barium terbium telluride (BaTb2Te4) [Pnma], (0 0 1)-oriented surface
functional: r2SCAN meta-GGA
surface energy σ: 0.5 J/m²

ZrTe [P-6m2], (21-31) surface
functional: r2SCAN+rVV10
surface energy σ: 1.2 J/m²

KHg(OCN)3(0 1 1) surface [Pnma]
functional: r2SCAN meta-GGA
surface energy σ: 0.1 J/m²

Ge2TeS [Pm], (010) surface
functional: r2SCAN+rVV10
surface energy σ: 0.4 J/m²

TlIn2GaTe4 [I222], (011) surface
functional: r2SCAN+rVV10
remark: may be polar
surface energy σ: 0.5 J/m²

fluorite CdF2 [Fm-3m], (111) surface
functional: r2SCAN meta-GGA
surface energy σ: 0.5 J/m²

Mg3Ir2P2 [Cmcm], (170) surface
functional: r2SCAN meta-GGA
surface energy σ: 1.2 J/m²

ErAsTe(1 0 3) surface [Pnma]
functional: r2SCAN+rVV10
surface energy σ: 1.0 J/m²

Cd3MnTe4 [Pmm2], (100) surface
functional: r2SCAN+rVV10
surface energy σ: 0.4 J/m²

Sc3CO2 [Immm], (103) surface
functional: r2SCAN meta-GGA
surface energy σ: 1.3 J/m²

NbIBr2Cl(0 0 1) surface [Immm]
functional: r2SCAN+rVV10
surface energy σ: 0.1 J/m²

Y2GeAs [Cmcm], (010) surface
functional: r2SCAN meta-GGA
surface energy σ: 0.8 J/m²

palladium telluride (Pd3Te8) [R-3], (10-10)-oriented surface
functional: r2SCAN meta-GGA
surface energy σ: 0.3 J/m²

L21 ScNi2Al(1 1 0) surface, non-spin-polarized
functional: r2SCAN meta-GGA
surface energy σ: 1.6 J/m²

defect chalcopyrite cadmium indium selenide(1 0 2) surface
functional: r2SCAN+rVV10
surface energy σ: 0.6 J/m²

Rh3In2S2 [R-3m], (0001) surface
functional: r2SCAN+rVV10
surface energy σ: 1.0 J/m²